Simulation summary

## amorphous SiO2 with 4.1 OH per nm², band of the Mo-O stretch of O bonded to Mo (one mode per cell) at the reacting site before the step O-H* + O-MoOCl3* → (O)2MoOCl2* + HCl (earlier: MoOCl4 binds at O-H and loses Cl as HCl), 1.5 nm² cell
r2SCAN+rVV10 results
remark: not checked against measurements; one small patch, and a learned potential made the glass
integrated IR absorption intensity per cell, polarised along the surface normal: 11 km/mol

## β-Si3N4(0001) with 6.0 NH2/nm² and 6.0 NH/nm², band of the N-H stretch of weakly hydrogen-bonded NH2 bonded to Si (one mode per cell) at the reacting site before the step N-HfCl2(NH2)* + NH3 → N-HfCl(NH2)2* + HCl (earlier: HfCl4 binds at N-H and loses Cl as HCl, then NH3 replaces the grafted group's Cl with NH2, releasing HCl), supercell cross-section 1.5 nm²
PBEsol results
remark: not checked against measurements
integrated IR absorption intensity per cell, polarised along the surface normal: 27 km/mol

## clean Si(001)-(2×1) surface, band of the bend of GeH bonded to Ge and two Si (2 modes per cell) at the reacting site after the step SiHCl3(g) → SiCl3* + H* (at the two atoms of one dimer (bare Ge and bare Ge)), supercell cross-section 2.4 nm²
PBEsol results
remark: not checked against measurements; the product may have lower forms
integrated IR absorption intensity per cell, polarised along the surface normal: 0.1 km/mol